compound	symmetry	method	result
Ba$_2$Ag$_3$P$_4$	Ibam, no. 72	r²SCAN	mean Bader charge on barium atoms 1.37 e; mean Bader charge on silver atoms 0.06 e; mean Bader charge on phosphorus atoms -0.73 e
Y5Ru4Ga	P4/mmm	r²SCAN	mean Bader charge on yttrium atoms 1.51 e; mean Bader charge on ruthenium atoms -1.59 e; mean Bader charge on gallium atoms -1.18 e
LaSc(PO$_4$)$_2$	P$\bar{3}$m1, no. 164	r²SCAN	mean Bader charge on lanthanum atoms 2.31 e; mean Bader charge on scandium atoms 2.22 e; mean Bader charge on phosphorus atoms 3.90 e; mean Bader charge on oxygen atoms -1.54 e
MgAg$_3$Zn$_2$	P4/mmm, no. 123	r²SCAN	mean Bader charge on magnesium atoms 1.57 e; mean Bader charge on silver atoms -0.70 e; mean Bader charge on zinc atoms 0.27 e